Simulation summary

GGA-PBE run on ordered In0.5Ga0.5Sb (P3m1), (11-20) face, 8.9-Å-thick slab finished: electron affinity = 3.8 eV
PW91 run on TaNbC2 (P-6m2), (11-20) surface, 4.7 Å film finished: E_vac − E_F = 4.2 eV
HSE run on InAl2ScO6 (R3) (remark: doubtful: it includes the strain energy of another functional's geometry) finished: mixing energy relative to ScAl3O6 and ScIn3O6 in the R3 structure = 53.21 meV/atom
GGA-PBE run on marcasite-type FeSe2 (Pnnm), (010) surface, 8.7 Å film (remark: doubtful) finished: surface energy per unit area = 0.9 J/m2
SCAN run on MoPtSe3Te (P3m1), neutral vacant Mo site, 24-atom host supercell, chemical potentials taken from the elemental phases (remark: doubtful: it includes the strain energy of another functional's geometry) finished: E_f = 3.6 eV
GGA-PBE run on diiridium phosphide (Fm-3m), (1 1 1) face, 12.9-Å-thick slab finished: E_vac − E_F = 5.0 eV
r2SCAN+D3(BJ) run on Li3Al2 (R-3m), (10-11) surface, 11.1 Å film (remark: doubtful: it includes the strain energy of another functional's geometry) finished: surface energy per unit area = 1.1 J/m2
rVV10 run on WMoO6 (Pm), sheet, 1 layer (remark: doubtful) finished: electron affinity = 7.0 eV
rev-vdW-DF2 run on NbTaHfC3 (Imm2), (0 1 0) face, 4.5-Å-thick slab (remark: doubtful: it includes the strain energy of another functional's geometry) finished: surface energy per unit area = 2.2 J/m2
r²SCAN run on GaAl5Sb5As (Pmm2) finished: mass per unit volume = 4.352 g cm⁻³, average distance from each atom to its closest neighbor = 2.603 Å, lattice parameter a = 4.308 Å, cell parameter along the b axis = 12.94 Å, unit cell dimension c = 6.080 Å, average distance d_avg from As to the 4 nearest atoms = 2.515 Å
PET-MAD-S 1.6+D3(BJ) (machine-learned potential) run on Al2NP (P3m1), (11-20) surface, 3.5 Å film finished: surface energy per unit area = 0.6 J/m2
GGA-PBE run on SnGeSi2O8 (Cmm2), H substituting for O (next to 1 Ge, 1 Si and 1 Sn), 6.25% H (remark: doubtful) finished: total magnetization of the cell = 0.112 Bohr magnetons, largest atomic spin magnetic moment = 0.011 Bohr magnetons
r²SCAN run on trigonal barium silicide, neutral Si interstitial, supercell of 54 atoms finished: displacement d_max of the most displaced host atom = 0.694 Å
GGA-PBE run on ZrSnS4, sheet finished: electron affinity = 6.2 eV
WC run on TaCu (R-3m), (11-20) surface, 6.9 Å film finished: E_vac − E_F = 3.9 eV
r²SCAN run on Ir2Sr (I41/amd), La substituting for Sr, -1% equibiaxial strain parallel to (001), La doping level 12.5% finished: density of electronic states g(E) within roughly 0.4 eV on either side of the Fermi level = 0.828 states/eV per atom
HSE06@PBE run on GaIn2P3 (Imm2), (0 1 0) face, 18.2-Å-thick slab finished: theoretical lowest direct band-gap energy E_dir = 1.780 eV
PBE+D3(BJ) run on 1T-platinum(IV) selenide (P-3m1), sheet, 3 monolayers finished: cleaving energy = 0.7 J/m2
GGA-PBE run on CdAg2 (Immm) finished: cell volume per atom = 19 Å^3/atom
GGA-PBEsol run on Ba2SeSO6 (Pm) finished: direction-averaged hole mass m_h (harmonic mean) = 2.710 mₑ, Voigt–Reuss–Hill shear modulus = 27.49 GPa, modulus of elasticity (Hill average) = 70.18 GPa, highest Gamma-point phonon wavenumber of the calculated cell = 915.2 cm⁻¹, mixing energy relative to BaSO3 and BaSeO3 in the P21/m structure = 0.546 meV/atom, VRH Poisson's ratio = 0.277
GGA-PBE run on MgCa3Te8 (R-3) (remark: doubtful: it includes the strain energy of another functional's geometry) finished: mixing energy relative to MgTe2 and CaTe2 in the Pa-3 structure = 4.365 meV/atom
r2SCAN+D3(BJ)-ATM run on Sc2InGaO6 (Cm), neutral O vacancy (next to 2 Ga), 30-atom cell, from the pure elements finished: E_f = 5.4 eV
GGA-PBE run on NbTiCN (P4/mmm), neutral vacant C site, 32-atom host supercell, chemical potentials taken from the elemental phases finished: E_f = 0.3 eV
GGA-PBEsol run on Ga2AlAs3 (Cm) finished: lattice parameter a = 6.964 Å, cell parameter along the b axis = 12.07 Å, unit cell dimension c = 4.028 Å